Task: estimate the r²SCAN result for MgAu₂Al [Fm3̄m].
Answer: electron-phonon coupling constant λ 0.649 and electron mean free path (EMFP) at 300 K 10.52 nm